Simulation summary

electron attachment to an isolated WCl₂(OH) molecule with dissociation into neutral WCl₂ and the OH⁻ anion was studied in B2GP-PLYP-D3(BJ)//ωB97X-D3(BJ) (remark: not checked against measurements; a ground state's spin is unsure), where its reaction threshold energy from thermochemistry at 0 K equals 3.17 eV.

an isolated Au adatom on Ti(0001) was studied in RPBE (remark: the same calculation in r2SCAN+rVV10 missed its lab check on metal adatoms), where its adsorption energy relative to the free atom (negative = bound) equals -3.646 eV.